{"compound": "(1 0 0)-oriented C15 TaV2 surface", "system": "2 V termination above Ta", "method": "r²SCAN", "vacuum work function [eV]": 3.52}
{"compound": "(3 1 1)-oriented half-Heusler copper manganese antimonide surface", "system": "Mn termination above Sb", "method": "r²SCAN", "vacuum work function [eV]": 4.16}
{"compound": "La2NiPd3Ga2", "space_group": "P3m1", "system": "(10-10) surface, ending in half a plane of Ga over LaNiPd", "method": "r²SCAN", "vacuum work function [eV]": 3.81}
{"compound": "(1 0 0)-oriented La3Co2Zn2 surface", "space_group": "C2/m, No. 12", "system": "La termination above Co", "method": "r²SCAN", "vacuum work function [eV]": 2.98}
{"compound": "SnVO2", "space_group": "R-3m", "system": "(10-11) surface, ending in Sn over O", "method": "r²SCAN", "vacuum work function [eV]": 3.74}
{"compound": "(0 1 0)-oriented Ag3Zn5 surface", "space_group": "Cmmm, No. 65", "system": "Ag termination above 2 Zn", "method": "r²SCAN", "vacuum work function [eV]": 4.66}
{"compound": "(0001)-oriented Sc2AsSe surface", "space_group": "R-3m, No. 166", "system": "a half layer of Se termination above Sc", "method": "r²SCAN", "vacuum work function [eV]": 4.42}
{"compound": "(10-11)-oriented ScFe6Ge6 surface", "space_group": "P6/mmm, No. 191", "system": "a half layer of Sc termination above Ge", "method": "r²SCAN", "vacuum work function [eV]": 3.95}
{"compound": "(11-20)-oriented Zr5Te6 surface", "space_group": "P-3m1, No. 164", "system": "ZrTe2 (out of Zr3Te6) termination above Zr", "method": "r2SCAN+rVV10", "vacuum work function [eV]": 3.96}
{"compound": "(0 1 0)-oriented Y4Ni3Al surface", "space_group": "Pmm2, No. 25", "system": "Y2Ni2 termination above Y2NiAl", "method": "r²SCAN", "vacuum work function [eV]": 3.17}
{"compound": "(1 1 1)-oriented Ti3Cu3O surface", "space_group": "Fd-3m, No. 227", "system": "3 Cu termination above 3 Ti", "method": "r²SCAN", "vacuum work function [eV]": 4.18}
{"compound": "(11-20)-oriented Zr6SnBi2 surface", "space_group": "P-62m, No. 189", "system": "Zr termination above 2 Zr", "method": "r²SCAN", "vacuum work function [eV]": 3.47}
{"compound": "(0 0 1)-oriented Li2In surface", "space_group": "Cmcm, No. 63", "system": "Li2In termination above Li2In", "method": "r²SCAN", "vacuum work function [eV]": 3.89}
{"compound": "(0 0 1)-oriented Sr2LaPt surface", "space_group": "P4/nmm, No. 129", "system": "Sr termination above Pt", "method": "r²SCAN", "vacuum work function [eV]": 2.50}
{"compound": "Mg3Nb6O11", "space_group": "P-3m1", "system": "(01-11) surface, ending in Mg over Nb", "method": "r²SCAN", "vacuum work function [eV]": 1.95}
{"compound": "(1 0 0)-oriented A15 triniobium germanide surface", "system": "Nb termination above Nb2Ge", "method": "r²SCAN", "vacuum work function [eV]": 3.57}
{"compound": "(1 0 0)-oriented Nb2MoRh surface", "space_group": "P4/mmm, No. 123", "system": "a half layer of MoRh termination above 2 Nb", "method": "r²SCAN", "vacuum work function [eV]": 3.66}
{"compound": "SrMgGa3", "space_group": "I-4m2", "system": "(001) surface, ending in Sr over Ga", "method": "r²SCAN", "vacuum work function [eV]": 2.38}
{"compound": "(20-23)-oriented ErZnTl surface", "space_group": "P63/mmc, No. 194", "system": "a half layer of Er termination above Zn", "method": "r²SCAN", "vacuum work function [eV]": 3.67}
{"compound": "(1 0 0)-oriented Y2Mn2Si2C surface", "space_group": "C2/m, No. 12", "system": "a half layer of Y termination above Si", "method": "r²SCAN", "vacuum work function [eV]": 3.42}
{"compound": "(0 0 1)-oriented SrPt2Sb2 surface", "space_group": "P4/nmm, No. 129", "system": "Sr termination above Sb", "method": "r²SCAN", "vacuum work function [eV]": 2.07}
{"compound": "(1 0 0)-oriented YMoC2 surface", "space_group": "Pnma, No. 62", "system": "C termination above C and YMo", "method": "r²SCAN", "vacuum work function [eV]": 4.09}
{"compound": "(0 0 1)-oriented Y14ScIn surface", "space_group": "P4/mmm, No. 123", "system": "4 Y termination above 4 Y and Y2ScIn", "method": "r²SCAN", "vacuum work function [eV]": 3.03}
{"compound": "Sc2RhB6", "space_group": "Pbam", "system": "(041) surface, ending in B over RhB2", "method": "r²SCAN", "vacuum work function [eV]": 4.24}
{"compound": "(0 0 1)-oriented FeSnRuO6 surface", "space_group": "P42nm, No. 102", "system": "a half layer of FeO2 termination above SnO2", "method": "r²SCAN", "vacuum work function [eV]": 6.12}
{"compound": "(3 1 1)-oriented CuMnCr4Se8 surface", "space_group": "F-43m, No. 216", "system": "Se (out of 3 Se) termination above Se, Mn, 2 Cr (out of 3 Cr) and Cu", "method": "r²SCAN", "vacuum work function [eV]": 5.62}
{"compound": "(0 0 1)-oriented ScHf3Si4 surface", "space_group": "Pm, No. 6", "system": "Sc termination above Si", "method": "r²SCAN", "vacuum work function [eV]": 2.36}
{"compound": "(0 1 0)-oriented Ho3CrB7 surface", "space_group": "Cmcm, No. 63", "system": "2 B termination above 2 Ho", "method": "r²SCAN", "vacuum work function [eV]": 3.56}
{"compound": "(10-11)-oriented MnCo3Al2 surface", "space_group": "P-3m1, No. 164", "system": "a half layer of Mn2Al termination above 3 Co", "method": "r²SCAN", "vacuum work function [eV]": 4.13}
{"compound": "(0001)-oriented kappa-phase Zr9Mo4B surface", "system": "a half layer of Mo termination above 3 Zr", "method": "r²SCAN", "vacuum work function [eV]": 3.33}
{"compound": "(0 0 1)-oriented GeIrS3 surface", "space_group": "P21/m, No. 11", "system": "S termination above S and Ge", "method": "r2SCAN+rVV10", "vacuum work function [eV]": 5.67}
{"compound": "(1 0 0)-oriented Ca4MgAu surface", "space_group": "F-43m, No. 216", "system": "Ca termination above 2 Ca", "method": "r²SCAN", "vacuum work function [eV]": 2.79}